Simulation summary

Formula, Space group, Theory, Result
Hf5Sb4, "I4/m, No. 87", DFT (LDA), enthalpy of formation -0.46 eV atom⁻¹
TiOF, P41212, WC, electronic DOS in a window of about ±0.4 eV centered on the Fermi energy 0.581 states/eV per atom; spin polarization around the Fermi energy 78.46 %; largest single-site spin moment (m_max) 0.940 μ_B